Calculated properties

Crystal & System & Theory & Remark & Result \\
\hline
bare Ta(110) & ordered monolayer of the thiol C12H26S (R-SH → RS* + ½ H2, R = dodecyl), 5.21 molecules per nm², 2 per cell & rev-vdW-DF2 & this kind of calculation missed its lab check; such changes were mostly too negative & change in work function on coating -2.39 eV \\
Ru(0001) (clean surface) & reaction HfI4 → HfI3* + I* at a full inhibitor layer of acetic acid (bound by AcOH → C2H3O2* + ½ H2; 7.6 per nm²), A = 1.57 nm², P = 10 Pa & transition-state theory on rev-vdW-DF2//r²SCAN+rVV10 & not checked against measurements; from a constrained structure, not a true saddle; the inhibitors move aside, over an unknown barrier; the top may be a constrained point on the way into the layer; with estimated vibrations & log10 of the net rate per site in s⁻¹, ignoring competing reactions (150 °C) -13.5; log10 of the net rate per site in s⁻¹, ignoring competing reactions (250 °C) -11.2; log10 of the net rate per site in s⁻¹, ignoring competing reactions (350 °C) -9.5 \\